With TM, we obtain for a Sc6GeS5(010) slab (space group C2/m) (thickness t = 16.5 Å) (remark: doubtful: it includes the strain energy of another functional's geometry) a surface energy of 1.23 J/m2.
With DFT (r2SCAN), we obtain for a Ba2MgBi2(110) slab (space group Cmc21) (thickness t = 19.2 Å) a surface energy of 0.66 J/m2.
Calculations on a Ti3FeRh2(110) slab (space group P4/mmm) (thickness t = 8.2 Å) with DFT (LDA) (remark: doubtful: it includes the strain energy of another functional's geometry) yield a surface energy of 2.50 J/m2.
Calculations on a LaYPd2In4(010) slab (space group Amm2) (thickness t = 11.4 Å) with DFT (r2SCAN) yield a surface energy of 1.09 J/m2.
Calculations on an ordered CdS0.2Te0.8(11-20) slab (space group R3m) (thickness t = 4.5 Å) with SevenNet-0 (machine-learned potential) yield a surface energy of 0.12 J/m2.
Calculations on the (010) surface of CdS (space group Pmmn) (19.1 Å film) with hybrid DFT (HSE06) yield a surface energy of 0.26 J/m2.
Calculations on a Rb2Ni3S4(110) slab (space group Fmmm) (thickness t = 5.0 Å) with MACE-MPA-0 (machine-learned potential) yield a surface energy of 0.68 J/m2.
Calculations on an Ag2Zn3Ga2(001) slab (space group C2/m) (thickness t = 13.0 Å) with AM05 (remark: doubtful: it includes the strain energy of another functional's geometry) yield a surface energy of 0.85 J/m2.
With PET-MAD-S 1.6 (machine-learned potential), we obtain for a TiBi4(001) slab (space group C2/c) (thickness t = 9.0 Å) a surface energy of 0.46 J/m2.
With DFT-PBEsol, we obtain for an ordered ZnSe0.6Te0.4(11-20) slab (space group R3m) (thickness t = 4.1 Å) a surface energy of 0.28 J/m2.
Calculations on a Ti8C2N3(110) slab (space group C2/m) (thickness t = 15.3 Å) with vdW-DF3-opt1 (remark: doubtful: it includes the strain energy of another functional's geometry) yield a surface energy of 2.71 J/m2.
Calculations on a Rh4InSe8(001) slab (space group F-43m) (thickness t = 15.8 Å) with r2SCAN+D3(BJ)-ATM yield a surface energy of 0.49 J/m2.